{"compound": "CeRuCuP2", "space_group": "P4/nmm, #129", "method": "DFT (r2SCAN)", "volume [Å³/atom]": 16.8}